Calculated properties

## amorphous SiO$_{2}$ surface with OH at an areal density of 4.1 nm⁻², surface O atom (bonded to H and Si, and to Ti of the adsorbate; 0.4 Å below the adsorbate-free surface's top heavy atom) beside intact adsorbed TiF4, θ = 0.69 nm⁻²
HSE06 ΔSCF on r2SCAN+rVV10 geometries results
remark: its lab check passed, but had no case like this; one small patch, and a learned potential made the glass; the surface is metastable, as it has a lower form
O 1s XPS peak position on a binding-energy scale zeroed at the adsorbate-free surface's vacuum level and calibrated with one measured line: 539.57 eV
O 1s relative binding energy (substrate line set to zero): 1.40 eV